## ScPt2Zn2Ga2 (R-3m, No. 166)
PET-MAD-S 1.6 (machine-learned potential) results
arithmetic mean of the Voigt and Reuss shear moduli: 28.86 GPa
Young's modulus (Voigt–Reuss–Hill average): 79.78 GPa
elastic constant C11: 180.2 GPa
elastic constant C12: 106.1 GPa
elastic constant C13: 68.49 GPa
elastic constant C33: 174.0 GPa

## Cu9Co2Sb (P-3m1, No. 164)
MACE-MPA-0 (machine-learned potential) results
remark: not the ground state
arithmetic mean of the Voigt and Reuss shear moduli: 42.22 GPa
Young's modulus (Voigt–Reuss–Hill average): 113.5 GPa
highest zone-center phonon frequency of the computed cell: 242.5 1/cm
excess enthalpy over a mechanical mixture of Pm-3m Cu3Sb and Pm-3m Cu3Co: 46.86 meV atom⁻¹
Poisson's ratio νH in the Hill approximation: 0.344
longitudinal acoustic velocity (polycrystalline average): 4.493 km/s

## Li4Al3GaSe8 (I-4m2, No. 119)
PET-MAD-S 1.6 (machine-learned potential) results
arithmetic mean of the Voigt and Reuss shear moduli: 21.39 GPa
Young's modulus (Voigt–Reuss–Hill average): 54.69 GPa
highest zone-center phonon frequency of the computed cell: 424.9 1/cm
excess enthalpy over a mechanical mixture of P-4m2 LiGaSe2 and P-4m2 LiAlSe2: 0.170 meV atom⁻¹
Poisson's ratio νH in the Hill approximation: 0.279
longitudinal acoustic velocity (polycrystalline average): 4.363 km/s

## CoAg2Ni6Cu6 (Fmm2, No. 42)
EAM (force field) results
arithmetic mean of the Voigt and Reuss shear moduli: 43.66 GPa
Young's modulus (Voigt–Reuss–Hill average): 117.4 GPa
highest zone-center phonon frequency of the computed cell: 274.5 1/cm
excess enthalpy over a mechanical mixture of I4mm CoNi2Cu2 and I4mm AgNi2Cu2: 19.68 meV atom⁻¹
Poisson's ratio νH in the Hill approximation: 0.344
longitudinal acoustic velocity (polycrystalline average): 4.503 km/s

## Mg2Hf2ZnCd3 (Fmmm)
PET-OMat-S (machine-learned potential) results
arithmetic mean of the Voigt and Reuss shear moduli: 31.47 GPa
Young's modulus (Voigt–Reuss–Hill average): 82.89 GPa
highest zone-center phonon frequency of the computed cell: 235.3 1/cm
excess enthalpy over a mechanical mixture of P4/mmm MgHfZn2 and P4/mmm MgHfCd2: 20.07 meV atom⁻¹
Poisson's ratio νH in the Hill approximation: 0.317
longitudinal acoustic velocity (polycrystalline average): 3.784 km/s

## TaNb2HfO8 (Pmmm, No. 47)
SevenNet-0 (machine-learned potential) results
arithmetic mean of the Voigt and Reuss shear moduli: 55.86 GPa
Young's modulus (Voigt–Reuss–Hill average): 153.7 GPa
highest zone-center phonon frequency of the computed cell: 618.3 1/cm
Poisson's ratio νH in the Hill approximation: 0.376
longitudinal acoustic velocity (polycrystalline average): 6.108 km/s
polycrystalline transverse sound velocity: 2.724 km/s

## Cd3Se2S (F222, No. 22)
Stillinger-Weber (force field) results
arithmetic mean of the Voigt and Reuss shear moduli: 34.25 GPa
Young's modulus (Voigt–Reuss–Hill average): 85.33 GPa
Poisson's ratio νH in the Hill approximation: 0.246
longitudinal acoustic velocity (polycrystalline average): 4.312 km/s
polycrystalline transverse sound velocity: 2.504 km/s
θD from elastic constants: 276.7 K

## Y2Ag2Mg3 (C2/m)
PET-MAD-S 1.6 (machine-learned potential) results
arithmetic mean of the Voigt and Reuss shear moduli: 20.03 GPa
Young's modulus (Voigt–Reuss–Hill average): 53.28 GPa
highest zone-center phonon frequency of the computed cell: 254.2 1/cm
Poisson's ratio νH in the Hill approximation: 0.330
longitudinal acoustic velocity (polycrystalline average): 4.093 km/s
polycrystalline transverse sound velocity: 2.061 km/s

## PtAu (P4/mmm, No. 123)
EAM (force field) results
arithmetic mean of the Voigt and Reuss shear moduli: 40.91 GPa
Young's modulus (Voigt–Reuss–Hill average): 114.8 GPa
Poisson's ratio νH in the Hill approximation: 0.403
longitudinal acoustic velocity (polycrystalline average): 3.634 km/s
polycrystalline transverse sound velocity: 1.464 km/s
θD from elastic constants: 191.8 K

## Y2PtSi (P21/m, No. 11)
PET-OMAD-S (machine-learned potential) results
arithmetic mean of the Voigt and Reuss shear moduli: 40.42 GPa
Young's modulus (Voigt–Reuss–Hill average): 106.0 GPa
Poisson's ratio νH in the Hill approximation: 0.311
longitudinal acoustic velocity (polycrystalline average): 4.388 km/s
polycrystalline transverse sound velocity: 2.298 km/s
θD from elastic constants: 274.1 K

## Cs4PtO4 (C2/m, No. 12)
MACE-MPA-0 (machine-learned potential) results
arithmetic mean of the Voigt and Reuss shear moduli: 8.85 GPa
Young's modulus (Voigt–Reuss–Hill average): 23.01 GPa
Poisson's ratio νH in the Hill approximation: 0.300
longitudinal acoustic velocity (polycrystalline average): 2.354 km/s
polycrystalline transverse sound velocity: 1.259 km/s
θD from elastic constants: 141.1 K

## Cd2SnPbP4 (I-4, No. 82)
optB88-vdW results
arithmetic mean of the Voigt and Reuss shear moduli: 23.59 GPa
Young's modulus (Voigt–Reuss–Hill average): 61.27 GPa
highest zone-center phonon frequency of the computed cell: 316.2 1/cm
excess enthalpy over a mechanical mixture of I-42d CdSnP2 and I-42d CdPbP2: 0.500 meV atom⁻¹
Poisson's ratio νH in the Hill approximation: 0.298
longitudinal acoustic velocity (polycrystalline average): 4.018 km/s

## ordered Ta0.5Nb0.5W (Fm-3m, No. 225)
PET-OMAD-S (machine-learned potential) results
arithmetic mean of the Voigt and Reuss shear moduli: 59.96 GPa
Young's modulus (Voigt–Reuss–Hill average): 165.2 GPa
elastic constant C11: 305.8 GPa
elastic constant C12: 183.8 GPa
elastic constant C44: 59.30 GPa
Poisson's ratio νH in the Hill approximation: 0.377

## PbCd2Se3 (C2/c, No. 15)
GGA-PBEsol results
arithmetic mean of the Voigt and Reuss shear moduli: 27.77 GPa
Young's modulus (Voigt–Reuss–Hill average): 72.64 GPa
Poisson's ratio νH in the Hill approximation: 0.308
longitudinal acoustic velocity (polycrystalline average): 3.618 km/s
polycrystalline transverse sound velocity: 1.905 km/s
θD from elastic constants: 219.3 K

## TaW2Mo2 (R-3m)
EAM (force field) results
arithmetic mean of the Voigt and Reuss shear moduli: 123.4 GPa
Young's modulus (Voigt–Reuss–Hill average): 320.3 GPa
elastic constant C11: 430.9 GPa
elastic constant C12: 183.8 GPa
elastic constant C13: 180.4 GPa
elastic constant C33: 427.1 GPa

## Al7P4Sb3 (R3)
r²SCAN results
arithmetic mean of the Voigt and Reuss shear moduli: 42.44 GPa
Young's modulus (Voigt–Reuss–Hill average): 106.7 GPa
elastic constant C11: 136.8 GPa
elastic constant C12: 44.86 GPa
elastic constant C13: 36.92 GPa
elastic constant C33: 147.0 GPa